Computed values

Within optB88-vdW, a (10-10)-oriented surface of PdSn in P6<sub>3</sub>/mmc (thickness t = 10.6 Å) is found to have a work function Φ of 4.48 eV.
A (11-20)-oriented surface of HfTa<sub>2</sub>NbN<sub>4</sub> in P3m1 (thickness t = 7.5 Å) was studied in r2SCAN, where its work function Φ equals 4.11 eV.